Calculated properties

Formula, Case, Method, Remark, Result
(001)-oriented anatase TiO₂ after surface hydroxylation (4.7 × 10¹⁴ terminal OH groups/cm²), "O atom (in C4H9O; bonded to C, and to Ti of the surface; accepting an H bond from O) of the adsorbed product of the step OH* + tBuOH → OtBu* + H2O, coverage 0.78 per nm²", PBEsol ΔSCF on r²SCAN+rVV10 geometries, not checked against measurements; the real surface's full reconstruction is left out; the product may have lower forms, core-level O 1s binding-energy shift (relative to O bonded to H and C in gaseous tBuOH) -1.68 eV
"hydroxylated α-Al2O3(0001), with 15.3 bridging OH per nm²", "band of the antisymmetric Ru-C stretch of CH bonded to two C and Ru (2 modes per cell) at the reacting site after the step O-H* + RuCp2 → O-Ru(C5H5)* + CpH, 1.4 nm² cell", r²SCAN+rVV10, the product may have lower forms, mean internuclear distance r of the bonds taking part in the stretch 2.105 Å; Cartesian harmonic force constant k coupling the two atoms along their bond 8.8 eV/Å²
H_i in the interface region of HfO₂ on In-terminated InAs(001), "1.3 Å into the InAs from interface 1, the upper cation-terminated (001) face of InAs against HfO2, bonded to 1 O at charge +1, bonded to 1 O at charge -1", HSE, "one site in one model; one charge is only metastable; the H stays a proton, with its electrons on the stack's own atoms; its depth differs with its charge; this method missed its lab check; includes rebonding", "1D configuration coordinate offset ΔQ, charge states +1/-1 23.9 amu^½ Å"
clean Rh(111) surface after uptake of 1.3 S atoms/nm², "reaction 1/2 S2(g) → S(surface), 0.75 nm² cell", rev-vdW-DF2//r²SCAN+rVV10, r2SCAN+rVV10 missed its lab check; r2SCAN+rVV10's magnetism here may be an artefact, mean reaction energy between zero coverage and this coverage -3.16 eV